compound	space group	case	method	remark	result
NbAlN₂	P3̄m1	biaxially strained by +1.2% in the (0001) plane	GGA-PBE	-	volume 10 Å³/atom
PbCdGeS₄	I4̄	biaxially strained by +1.2% in the (001) plane	PET-OMat-S (machine-learned potential)	-	energy relative to the unstrained cell 0.564 meV/atom; mean in-plane stress, positive in tension 0.277 GPa
ScNbO₄	Cmmm	-	GGA-PBE	-	volume 12 Å³/atom
Pb₂BiNbO₆	P4/mmm	-	rSCAN	-	density of states within about 0.2 eV of the Fermi level 0.192 states/eV per atom
CsPbCl2Br	P4/mmm	-2.4% biaxial strain in the (100) plane	GGA-PBE	-	lattice constant c 5.888 Å; density 4.278 g/cm³; mean distance to the nearest neighbour 3.091 Å; shortest distance from Cs to its first shell of neighbours 4.024 Å; longest distance from Cs to its first shell of neighbours 4.126 Å; strain normal to the (100) plane 0.824 %
HfZrN2	P4mm	-1% biaxial strain in the (001) plane	PET-MAD-S 1.6 (machine-learned potential)	-	volume 12 Å³/atom
FeOF	Pmn2₁	biaxially strained by -1.2% in the (001) plane	PBEsol+U	-	net moment 0.0 μB/atom
OsSeTe	Pmn21	-	HSE06@PBE	-	theoretical band gap 1.2 eV
Fe₃Ag₃Sb₂	P4mm	-	GGA-PBEsol	-	energy of formation 0.1 eV/atom
Nb₃ZrO₈	I4̄2m	biaxially strained by -0.75% in the (110) plane	GGA-PBEsol	-	strain normal to the (110) plane 1.077 %
CdTeMoO6	P-421m	+1.2% biaxial strain in the (001) plane	rev-vdW-DF2	-	hole mass (harmonic mean over directions) 1.808 m_e; energy relative to the unstrained cell 1.831 meV/atom; mean in-plane stress, positive in tension 1.959 GPa
TaNb₂N₃	Cm	-	PBE0+D3(BJ)	-	theoretical smallest direct gap 1.685 eV
Cu₂BiSbS₄	P2₁/m	-	PET-OMat-S+D3(BJ) (machine-learned potential)	-	energy of formation -0.3 eV/atom
V₂GaO₄	Fd3̄m	biaxially strained by +1% in the (110) plane	AM05	-	density of states within about 0.4 eV of the Fermi level 0.662 states/eV per atom
HfS₃	-	two-dimensional (2D) nanosheet, ε_biax = +1.6% in plane	HSE	-	ionization energy 6.6 eV
ordered Cd₀.₅Hg₀.₅I₂	P4̄m2	-	PBE+D3	doubtful: it includes the strain energy of another functional's geometry	energy of formation -0.7 eV/atom